crystal; system; theory; remark; result
2H-phase MoS2 (P63/mmc) with 3.12% V-for-Mo substitution (dopant concentration 5.8×10²⁰ cm⁻³); bulk layered crystal, periodic array of neutral dopants, at the undoped r2SCAN+rVV10 lattice, no spin-orbit coupling; r2SCAN on r2SCAN+rVV10 geometries; not checked against measurements; "energy of the conduction valley at K relative to the band edge in the undoped host 0.064 eV; change on doping in the energy of the conduction valley at K relative to the band edge -0.018 eV"
2H-MoTe2 (P63/mmc) with 6.25% of the Te atoms replaced by S (1.6×10²¹ cm⁻³); bulk layered crystal, periodic array of neutral dopants, at the undoped r2SCAN+rVV10 lattice, no spin-orbit coupling; r2SCAN on r2SCAN+rVV10 geometries; not checked against measurements; "energy of the conduction valley at K relative to the band edge in the undoped host 0.139 eV; depth of the valence valley at K below the valence band edge in the undoped host 0.071 eV; change in the K-point valence valley depth below the VBM due to doping 0.099 eV"